Calculated properties

| crystal | symmetry | theory | ρ [g cm⁻³] | mean nearest-neighbour (NN) spacing [angstrom] | a-axis length [angstrom] | b-axis length [angstrom] | cell length c [angstrom] | conventional-cell β [deg] |
|---|---|---|---|---|---|---|---|---|
| yttrium silver oxide (Y3AgO6) | P2/m | r2SCAN | 5.846 | 2.103 | 3.655 | 5.518 | 6.811 | 103.4 |